Formula & Space group & Case & Method & Remark & Volume [Å^3/atom] \\
\hline
InB3Sb2As2 & Amm2, No. 38 & -3% isotropic strain within the (001) plane & TM & doubtful: it relaxed to a cell whose proportions differ from the given one's by over 8% & 18.0 \\
Ca-Sc-Rh compound CaScRh2 & P4/mmm, No. 123 & - & DFT-LDA & - & 17.1 \\
ordered W0.25Mo0.75N & P-3m1, No. 164 & - & DFT (r2SCAN) & - & 10.0 \\
Ti3Cu2NiGaAl2 & Amm2, No. 38 & - & hybrid DFT (HSE06) & - & 14.2 \\